Computed values

We ran DFT-PBE on Pb at the Bi position (site 2 of 2) in AlFeBi2O6 (R3, rhombohedral) (1 of 6 replaced) and found that its energy of substitution is 0.97 eV.
We ran DFT-PBEsol on HgZn5S3Se3 (P3m1) and found that its stiffness matrix element C13 is 43.87 GPa, its stiffness matrix element C33 is 124.8 GPa and its stiffness matrix element C44 is 23.73 GPa.